Simulation summary

Calculations on an O atom (bonded to 1 In, 1 Ga and 1 Zn at 1.84 to 2.05 Å) in a-InGaZnO₄ at a low density of 5.24 g/cm³ (defect-free, quenched sample 3) with r2SCAN with semicore states (remark: such values missed their lab check; a learned potential made the glass; the sign means little, as η is near 1) yield a ¹⁷O C_Q of -4.73 MHz.